Relaxed structures from a DFT study of these cases:
- the reaction Hf(NMe2)2* + F* + HNMe2(g) → Hf(NMe2)3* + HF(g) at a top Hf atom (originally bonded to 6 F) on amorphous HfF4
- the reaction Hf(NMe2)3* + F* → Hf vacancy + HfF(NMe2)3(g) at a top Hf atom (originally bonded to 6 F) on amorphous HfF4
- the reaction Hf* + 4 F* → Hf vacancy + HfF4(g) at a top Hf atom (originally bonded to 6 F) on amorphous HfF4
- the reaction Hf* + 4 F* + 3 HNMe2(g) → Hf vacancy + HfF(NMe2)3(g) + 3 HF(g) at a top Hf atom (originally bonded to 6 F) on amorphous HfF4
- the reaction Hf(NMe2)2* + F* + Ga(NMe2)3(g) → Hf(NMe2)3* + GaF(NMe2)2(g) at a top Hf atom (originally bonded to 6 F) on amorphous HfF4
- the reaction Hf* + 4 F* + 3 Ga(NMe2)3(g) → Hf vacancy + HfF(NMe2)3(g) + 3 GaF(NMe2)2(g) at a top Hf atom (originally bonded to 6 F) on amorphous HfF4
- a top Hf atom (originally bonded to 6 F) carrying 2 NMe2 (the surface has 2 F fewer) on amorphous HfF4
- a top Hf atom (originally bonded to 6 F) carrying 3 NMe2 (the surface has 3 F fewer) on amorphous HfF4

They can include metastable forms and reference structures, such as a clean host or a free molecule. Learned potentials proposed many of the starting structures, and made any amorphous part.

A slab (C6F81H18Hf21N3), relaxed in r2SCAN+rVV10 with the first 41 atoms held:
129
Lattice="11.8 0 0 0 11.8 0 0 0 30" pbc="T T F"
F 5.717 9.584 6
F 1.492 7.548 6.907
F 9.397 2.659 7.144
F 1.214 11.111 7.293
F 5.964 4.958 7.647
F 2.848 3.16 7.697
F 9.274 11.02 7.718
F 5.382 11.571 7.737
F 3.58 6.214 7.822
F 3.494 8.928 7.803
Hf 5.394 9.531 7.841
F 5.854 7.575 8.051
F 11.416 1.073 8.326
F 5.754 2.096 8.572
F 0.294 3.442 8.555
F 7.288 9.639 8.612
F 8.407 6.707 8.658
Hf 2.073 7.484 8.687
Hf 10.201 2.698 8.822
F 10.072 4.825 8.817
F 11.653 7.276 8.796
F 3.118 0.094 8.944
F 1.584 5.478 9.087
Hf 5.205 5.897 9.073
Hf 1.021 11.507 9.11
F 1.482 9.423 9.271
Hf 2.189 3.504 9.42
Hf 8.826 10.73 9.517
Hf 5.036 0.693 9.615
F 9.318 0.978 9.594
F 9.474 8.8 9.646
Hf 9.971 6.732 9.745
F 4.931 10.3 9.732
F 11.016 10.793 9.744
F 8.427 3.249 9.844
F 3.878 7.447 9.807
F 1.375 1.622 9.867
F 7.02 11.754 9.894
F 3.743 4.77 10.005
F 3.712 2.307 10.123
F 6.196 4.356 10.172
F 6.275 6.855 10.527
F 1.611 7.339 10.845
F 10.845 2.792 10.887
F 10.881 5.315 10.988
F 1.732 11.205 11.106
F 6.02 1.916 11.177
F 1.271 3.858 11.301
F 8.648 6.604 11.293
F 11.015 7.716 11.369
F 4.167 0.231 11.458
Hf 7.346 3.385 11.537
F 7.408 8.917 11.561
F 9.029 11.05 11.575
F 8.429 1.64 12.036
F 11.309 0.438 12.053
F 9.13 4.063 12.242
F 6.871 5.152 12.385
F 2.398 9.201 12.42
Hf 11.297 4.022 12.516
Hf 7.006 7.273 12.482
F 4.956 7.125 12.628
Hf 0.837 7.808 12.639
F 11.708 9.617 12.747
F 0.527 5.798 12.844
Hf 2.883 11.152 12.765
F 2.41 1.427 12.902
F 4.666 10.121 12.88
Hf 9.732 0.452 13.1
F 4.226 4.399 13.212
F 10.551 2.373 13.49
F 6.781 2.897 13.508
F 2.535 6.83 13.475
F 1.152 3.442 13.738
F 4.6 1.341 13.806
F 8.534 7.027 13.775
F 9.585 10.314 13.864
F 1.272 11.195 13.928
F 11.008 7.669 14.031
F 6.636 8.763 13.974
F 6.601 11.432 14.029
F 10.429 4.997 14.129
Hf 3.123 2.853 14.226
Hf 4.209 6.228 14.453
F 6.188 6.223 14.456
F 8.394 1.172 14.599
F 1.241 8.655 14.632
F 10.893 0.173 14.795
F 4.18 8.317 14.799
F 3.498 10.897 14.795
Hf 11.461 9.938 14.886
Hf 5.335 10.013 14.912
Hf 6.387 1.538 15.008
F 2.931 4.683 15.143
H 0.797 5.77 15.294
F 4.946 3.017 15.389
Hf 9.802 6.617 15.545
H 8.285 9.395 15.531
H 8.664 4.543 15.626
F 2.493 1.955 15.74
F 5.453 0.052 16.053
H 6.999 4.733 16.153
C 0.667 5.483 16.338
F 4.33 6.325 16.345
N 10.172 8.765 16.283
H 0.862 4.406 16.41
C 8.915 9.555 16.401
F 0.536 10.551 16.442
C 8.034 4.91 16.461
H 9.12 10.632 16.5
F 5.913 9.336 16.584
F 7.088 2.11 16.658
N 11.135 5.803 16.802
N 8.264 6.323 16.76
H 1.439 5.996 16.927
H 8.267 4.266 17.317
H 8.361 9.26 17.289
H 6.335 6.713 17.513
H 11.754 8.27 17.623
C 10.756 8.701 17.653
C 7.384 6.755 17.821
H 7.604 7.774 18.128
H 10.823 9.702 18.085
C 10.973 5.388 18.181
H 11.17 4.313 18.293
H 10.126 8.08 18.296
H 9.964 5.598 18.532
H 7.501 6.104 18.699
H 11.682 5.914 18.835

A slab (C6F81H18Hf21N3), relaxed in r2SCAN+rVV10 with the first 41 atoms held:
129
Lattice="11.8 0 0 0 11.8 0 0 0 30" pbc="T T F"
F 5.717 9.584 6
F 1.492 7.548 6.907
F 9.397 2.659 7.144
F 1.214 11.111 7.293
F 5.964 4.958 7.647
F 2.848 3.16 7.697
F 9.274 11.02 7.718
F 5.382 11.571 7.737
F 3.58 6.214 7.822
F 3.494 8.928 7.803
Hf 5.394 9.531 7.841
F 5.854 7.575 8.051
F 11.416 1.073 8.326
F 5.754 2.096 8.572
F 0.294 3.442 8.555
F 7.288 9.639 8.612
F 8.407 6.707 8.658
Hf 2.073 7.484 8.687
Hf 10.201 2.698 8.822
F 10.072 4.825 8.817
F 11.653 7.276 8.796
F 3.118 0.094 8.944
F 1.584 5.478 9.087
Hf 5.205 5.897 9.073
Hf 1.021 11.507 9.11
F 1.482 9.423 9.271
Hf 2.189 3.504 9.42
Hf 8.826 10.73 9.517
Hf 5.036 0.693 9.615
F 9.318 0.978 9.594
F 9.474 8.8 9.646
Hf 9.971 6.732 9.745
F 4.931 10.3 9.732
F 11.016 10.793 9.744
F 8.427 3.249 9.844
F 3.878 7.447 9.807
F 1.375 1.622 9.867
F 7.02 11.754 9.894
F 3.743 4.77 10.005
F 3.712 2.307 10.123
F 6.196 4.356 10.172
F 6.289 6.84 10.542
F 1.607 7.333 10.842
F 10.856 2.785 10.879
F 10.902 5.325 10.981
F 1.729 11.212 11.109
F 6.01 1.906 11.169
F 1.273 3.874 11.302
F 8.688 6.618 11.345
F 11.022 7.747 11.327
F 4.167 0.224 11.46
Hf 7.34 3.371 11.526
F 7.434 8.885 11.638
F 9.025 11.041 11.582
F 8.411 1.627 12.033
F 11.291 0.434 12.072
F 9.133 4.055 12.203
F 6.892 5.136 12.365
F 2.38 9.211 12.426
Hf 11.285 4.017 12.506
Hf 7.032 7.233 12.538
F 4.968 7.15 12.631
Hf 0.808 7.817 12.622
F 11.706 9.65 12.741
Hf 2.885 11.152 12.766
F 2.398 1.425 12.889
F 0.479 5.809 12.891
F 4.66 10.114 12.89
Hf 9.708 0.455 13.111
F 4.174 4.401 13.187
F 2.521 6.855 13.417
F 10.516 2.371 13.482
F 6.751 2.896 13.488
F 1.103 3.404 13.718
F 4.579 1.351 13.812
F 8.487 6.951 13.95
F 10.914 7.715 13.917
F 9.562 10.331 13.909
F 1.279 11.198 13.945
F 6.616 8.725 14.022
F 6.579 11.44 14.037
F 10.375 4.931 14.132
Hf 3.088 2.86 14.21
F 6.128 6.1 14.396
Hf 4.161 6.225 14.422
F 8.364 1.177 14.611
F 1.188 8.622 14.623
F 10.886 0.195 14.807
F 4.172 8.318 14.819
F 3.502 10.91 14.806
Hf 5.334 10.024 14.923
Hf 11.46 9.97 14.88
Hf 6.362 1.58 15.016
F 2.806 4.714 15.078
F 4.89 3.056 15.369
H 8.338 9.026 15.419
Hf 10.088 6.551 15.568
F 2.455 1.973 15.731
F 5.46 0.09 16.07
H 0.68 3.909 16.128
H 7.072 6.987 16.128
F 4.309 6.286 16.31
N 10.263 8.721 16.289
C 8.865 9.234 16.345
H 10.73 3.98 16.365
F 0.559 10.555 16.435
N 11.728 5.862 16.48
H 8.848 10.32 16.522
F 7.068 2.273 16.615
F 5.928 9.378 16.6
C 11.684 4.41 16.683
H 1.374 7.393 16.681
H 6.712 5.455 16.93
H 1.984 5.758 16.918
N 8.747 6.035 16.99
C 7.327 6.36 16.975
C 1.129 6.412 17.089
H 8.329 8.764 17.169
H 0.009 4.163 17.744
C 10.748 8.759 17.695
H 0.007 8.538 17.753
H 7.045 6.903 17.887
H 10.594 9.756 18.117
C 9.043 5.359 18.249
H 1.011 6.51 18.176
H 8.55 4.379 18.294
H 10.192 8.033 18.295
H 10.11 5.223 18.392
H 8.662 5.952 19.091
